Simulation summary

Fm-3m ScAs(100) on P43212 Cu2S(101)
functional: r²SCAN+rVV10
shortest distance across: 2.33 Å
interface dipole: -0.513 eV

Sn(101)/YIr$_{2}$(111) interface, fit 2
functional: r²SCAN+rVV10
work of separation: 3.14 J/m²
shortest distance across: 2.55 Å
contact potential: 0.529 eV

film of Ag(111) on SrGeTeO$_{6}$(0001)
functional: r²SCAN+rVV10 with HSE06 band edges
remark: this method failed a lab check: a barrier's change between two metals on one substrate
electron barrier: 1.90 eV
hole barrier: 3.35 eV

Na(110)/Ta$_{2}$Te$_{3}$(20$\bar{1}$) interface
functional: r²SCAN+rVV10
work of separation: 0.973 J/m²
shortest distance across: 3.11 Å
contact potential: -1.92 eV

CaF$_{2}$(111)/NaF(100) heterojunction
functional: r²SCAN+rVV10 with HSE06 band edges
valence offset (film less substrate): -0.905 eV
conduction offset (film less substrate): -0.249 eV

MgIn$_{2}$S$_{4}$(100)/ZnSe(100) heterojunction
functional: r²SCAN+rVV10 with HSE06 band edges
valence offset (film less substrate): -0.517 eV
conduction offset (film less substrate): -0.131 eV

F-43m CdSe(111)A on P63/mmc WSe2(0001)
functional: r²SCAN+rVV10
work of separation: 0.328 J/m²
shortest distance across: 3.32 Å
interface dipole: 0.285 eV

MoSTe/PtTeS bilayer
functional: HSE06 with r²SCAN's spin-orbit shift
remark: unreliable, as it has next to no gap
calculated lower sheet's gap: 1.23 eV
calculated upper sheet's gap: 1.49 eV

Ti(0001)/CuGaS$_{2}$(110) interface, fit 2
functional: r²SCAN+rVV10
shortest distance across: 2.36 Å
interface dipole: 0.294 eV

CaO(100)/AlF$_{3}$(10$\bar{1}$4) heterojunction, fit 3
functional: r²SCAN+rVV10 with HSE06 band edges
valence offset (film less substrate): 5.92 eV
conduction offset (film less substrate): 0.489 eV

TiAlN$_{2}$(110) [rock salt (100)]/FeB(210) interface, fit 2
functional: r²SCAN+rVV10
work of separation: 2.32 J/m²
shortest distance across: 2.26 Å
contact potential: -2.80 eV

Li(110)/Nb$_{3}$Sn(110) interface
functional: r²SCAN+rVV10
work of separation: 1.98 J/m²
shortest distance across: 2.78 Å
contact potential: -0.469 eV

SiO$_{2}$(110) [I$\bar{4}$2d]/t-ZrO$_{2}$(001) interface
functional: r²SCAN+rVV10
work of separation: 2.95 J/m²
shortest distance across: 1.64 Å
interface dipole: 1.49 eV

MoTeS on MoTe2
functional: HSE06 with r²SCAN's spin-orbit shift
calculated lower sheet's gap: 1.37 eV
calculated upper sheet's gap: 1.49 eV

P41212 TeO2(100) on R-3m RbHoO2(10-14), fit 2
functional: r²SCAN+rVV10
work of separation: 1.04 J/m²
shortest distance across: 2.02 Å
interface dipole: 1.26 eV

InP(111)A/InSe(0001) [P$\bar{6}$m2] heterojunction, fit 2
functional: r²SCAN+rVV10 with HSE06 band edges
valence offset (film less substrate): 0.838 eV
conduction offset (film less substrate): 1.12 eV

NdHg(110)/body-centered cubic W(110) interface
functional: r²SCAN+rVV10
work of separation: 3.01 J/m²
shortest distance across: 2.80 Å
contact potential: -1.57 eV

ZnAl$_{2}$Te$_{4}$(100)/GaAs(110) interface
functional: r²SCAN+rVV10
work of separation: 0.217 J/m²
shortest distance across: 2.57 Å
interface dipole: 0.0137 eV

film of BaPd(010) on WS$_{2}$(0001)
functional: r²SCAN+rVV10 with HSE06 band edges
remark: this method failed a lab check: a barrier's change between two metals on one substrate
electron barrier: 0.396 eV
hole barrier: 1.11 eV

t-HfO$_{2}$(001)/TaON(100) interface
functional: r²SCAN+rVV10
work of separation: 3.26 J/m²
shortest distance across: 2.03 Å
interface dipole: -0.613 eV

ZnIn$_{2}$Se$_{4}$(100)/GaAs(100) interface, fit 2
functional: r²SCAN+rVV10
shortest distance across: 2.44 Å

Ti(11$\bar{2}$0)–1L GeS interface
functional: r²SCAN+rVV10
remark: the sheet didn't stay whole
unrelaxed work of separation: 8.69 J/m²
spacing: -0.00745 Å
work function of the contact: 3.35 eV
change of vacuum level on adding the sheet: 1.32 eV

Ag(111)–rhombohedral perovskite-structured LaAlO$_{3}$(10$\bar{1}$4) interface
functional: r²SCAN+rVV10 with HSE06 band edges
electron barrier: 1.59 eV

AgCu$_{2}$PS$_{4}$(110)/SnO$_{2}$(100) heterojunction
functional: r²SCAN+rVV10 with HSE06 band edges
valence offset (film less substrate): 2.75 eV
conduction offset (film less substrate): 2.39 eV

LiH(100)/Ge(100) interface
functional: r²SCAN+rVV10
work of separation: 0.793 J/m²
shortest distance across: 1.87 Å
interface dipole: -2.25 eV

Fm-3m NbN(100) on P63mc AlN(10-10)
functional: r²SCAN+rVV10
shortest distance across: 2.23 Å
interface dipole: -0.579 eV

(001)-oriented intermetallic Ca$_{3}$Hg$_{2}$ surface (P4/mbm)
functional: r2SCAN
work function: 2.62 eV

Sc6Co2Si (P-62m)
functional: r2SCAN
bulk modulus: 79 GPa

epsilon-dititanium nitride, partner: sapphire(0001), face: (1 0 1)
functional: r²SCAN+rVV10
work of adhesion to sapphire(0001) by r2SCAN+rVV10: 2.15 J/m²

P63/mmc InSe(0001) on P42/mnm MgF2(101)
functional: r²SCAN+rVV10
work of separation: 0.220 J/m²
shortest distance across: 2.97 Å
interface dipole: -0.326 eV

Fm-3m Cu(111) on P63/m Si3N4(0001)
functional: r²SCAN+rVV10 with HSE06 band edges
remark: this method failed a lab check: a barrier's change between two metals on one substrate
electron barrier: 4.22 eV
hole barrier: 1.57 eV

WSeS/HfS$_{3}$ bilayer
functional: HSE06 with r²SCAN's spin-orbit shift
calculated lower sheet's gap: 1.94 eV
calculated upper sheet's gap: 1.90 eV